Computed values

Compound & Space group & Case & Functional & Remark & Result & experimental value \\
\hline
orthorhombic CsZnAgS$_2$ & Cmme & - & MACE-MPA-0+D3(BJ) (machine-learned potential) & - & volume 26 Å³/atom & - \\
monoclinic FeTa$_2$S$_6$ & C2/m & - & r²SCAN & - & density of states within about 0.2 eV of the Fermi level 0.162 states/eV per atom; spin polarisation near the Fermi level -18.56 %; largest spin moment on one atom 2.476 μB & - \\
monoclinic Au$_2$GaTe$_3$ & Cc & (010) slab, 13.1 Å film & HSE & - & calculated band gap 0.0 eV & - \\
BaCaNi4Ge2 & P-6m2 & (11-20) surface, 4.1 Å film & GGA-PBEsol & - & work function 3.4 eV & - \\
tetragonal Y$_{10}$CdAg & I4/mmm & - & DFT-LDA & - & calculated band gap 0.0 eV & - \\
Y2NiIn & P4/mmm & - & GGA-PBEsol & - & lowest optical phonon at the zone centre (negative if imaginary) 93.67 cm⁻¹ & - \\
hexagonal UPtIn & P-62m & - & HSE & - & net magnetic moment 0.7 μB/atom & saturation moment per atom = 0.0833 μB (Fe2P type, polycrystal, 4.2 K, spontaneous moment) \\
tetragonal WIr$_2$In & P4/mmm & Al on the In site, 1 in 8 & PET-OMat-S (machine-learned potential) & - & substitution energy -1.1 eV & - \\
WMoTe4 & Cmm2 & sheet, 3 layers & rVV10 & - & electron affinity 4.0 eV & - \\
triclinic BaFeN$_3$ & P-1 & - & r²SCAN & - & density of states within about 0.4 eV of the Fermi level 0.337 states/eV per atom; spin polarisation near the Fermi level 15.32 %; largest spin moment on one atom 1.130 μB & - \\
monoclinic SnPd$_7$Te$_8$ & P2/m & middle pair & rev-vdW-DF2 & doubtful: it includes the strain energy of another functional's geometry & interaction energy of the pair (negative for attraction) -0.207 eV & - \\
tetragonal TiV$_2$Cr & P4/mmm & - & HSE & - & density of states within about 0.2 eV of the Fermi level 1.021 states/eV per atom; mean Fermi velocity 3.821 10⁵ m/s & - \\